We ran PBEsol on Na2RuClBr5 (I4mm) and found that its net magnetization is 0.22 μ_B/atom. We ran PBEsol on VAs2 (P6422) and found that its calculated band gap E_g is 0.00 eV.